r2SCAN meta-GGA run on Hf8ON2 [C2/m] finished: states at the Fermi level per eV per atom of its element (Hf 5d) = 0.53, states at the Fermi level per eV per atom of its element (O 2p) = 0.031, states at the Fermi level per eV per atom of its element (N 2p) = 0.043